Calculated properties

compound  system  method  shortest Pt-C distance to the leaving group in the reactant geometry [angstrom]  longest Pt-C bond length to the leaving ligand in the reactant [angstrom]  total WMBO to the leaving ligand  Q<sub>Bader</sub>(L), L = leaving ligand, reactant geometry [e]  electronic bond dissociation energy without fragment relaxation [kJ/mol]
gas-phase reaction Pt(vtms)(CO)3 → Pt(CO)3 + SiMe3(vinyl)  vtms: vinyltrimethylsilane  PBE0-D3(BJ)  2.313  2.342  0.51  0.06  131
gas-phase reaction PtMe2(cod) → PtMe2 + cod  cod: 1,5-cyclooctadiene  PBE0-D3(BJ)  2.199  2.224  1.37  0.09  324
gas-phase reaction Pt(MeCp)2 → Pt(MeCp) + MeCp  -  PBE0-D3(BJ)  2.102  2.774  1.17  -0.14  404
gas-phase reaction Pt(EtCp)2 → Pt(EtCp) + EtCp  -  PBE0-D3(BJ)  2.100  2.785  1.18  -0.14  407